compound & symmetry & case & method & remark & result \\
\hline
PbZnSe2 & R3m & sheet, 4 layers & PET-MAD-S 1.6+D3(BJ) (machine-learned potential) & - & cleavage energy Ecl 0.29 J/m^2 \\
Cu3Al2 & C2/m, #12 & - & PBE+D3(BJ) & - & DOS within ~0.2 eV of EF 0.223 states/eV per atom \\
ordered In0.5Ga0.5Sb & I-42d, #122 & - & DFT (PBEsol) & - & formation energy per atom -0.09 eV per atom \\
TaNbAsP & Imm2 & (010) surface, 5.1 Å film & PET-OMat-S (machine-learned potential) & - & surface energy 2.39 J/m^2 \\
ordered WS1.25Se0.75 & Pm, #6 & neutral interstitial tungsten (W_i), 24-atom supercell, referenced to the pure elements & SevenNet-0+D3(BJ) (machine-learned potential) & - & ΔEf 2.37 eV \\
3R graphite (C) & - & sheet, 5L & DFT-LDA & doubtful & cleavage energy Ecl 0.18 J/m^2 \\
Mg2Zn2S3Se & P3m1 & Sb substituting for S (next to 1 Mg and 3 Zn), under +1.6% of biaxial strain in the (0001) plane (on the ordered crystal's own axes), 16.7% Sb & DFT (PBE) & doubtful & total magnetization of the cell 0.306 Bohr magnetons; largest local magnetic moment (spin contribution) 0.106 Bohr magnetons \\
MnP-type PtGe & - & - & rev-vdW-DF2 & - & DOS within ~0.4 eV of EF 0.271 states/eV per atom \\
ordered Sc0.8In0.2N & R-3m, #166 & oxygen atom occupying a nitrogen lattice site (O_N) (site 2 of 3), doped with 20% oxygen & r2SCAN meta-GGA & - & a 3.211 Å; c lattice constant 39.11 Å; average distance from the dopant site to its 6 nearest neighbors 2.290 Å; ΔV/V (per-atom volumes) -0.627 % \\
ordered Si0.5Sn0.5 & Cm, #8 & neutral silicon on the tin site (Si_Sn) (site 3 of 5), cell size N_atoms = 30 & DFT (PBEsol) & - & mean outward relaxation of the nearest neighbours around the defect -0.180 Å; maximum host-atom displacement 0.218 Å \\
ordered SrHf0.5Ti0.5O3 & I4/m, #87 & fluorine atom occupying an oxygen lattice site (F_O) (6-fold site), 1-in-18 replacement & SevenNet-0+D3(BJ) (machine-learned potential) & - & substitutional energy 0.18 eV \\
ordered Sb2S2.5Se0.5 & Cm, #8 & sheet, 2L & revPBE+D3(BJ) & doubtful & ionisation energy 4.98 eV \\
α-quartz GeO2(0001) surface & - & 9.4-Å-thick slab & WC & - & ionisation energy 8.07 eV \\
Ga4Al2N3P3 & P3m1, #156 & neutral nitrogen monovacancy (V_N) (site 1 of 3), 36-atom supercell, referenced to the pure elements & DFT (PBEsol) & - & ΔEf 1.99 eV \\
SnZnSe2 & R3m & sheet, 1 layer & PBE+D3(BJ) & - & computed energy band gap 1.30 eV \\
ordered Ga0.75Al0.25As & Pm, #6 & silicon atom occupying a gallium lattice site (Si_Ga) (site 1 of 3), 1-in-12 replacement & DFT (PBEsol) & - & a 6.598 Å; unit-cell parameter b 4.016 Å; c lattice constant 6.943 Å; average distance from the dopant site to its 4 nearest neighbors 2.401 Å; ΔV/V (per-atom volumes) -0.027 % \\